Formula & Symmetry & Case & Method & N(E) within ~0.2 eV of E$_{F}$ [states/eV per atom] \\
\hline
La2AgCu & Pmn21 & (100) surface, 4.7 Å film & BLYP & 1.275 \\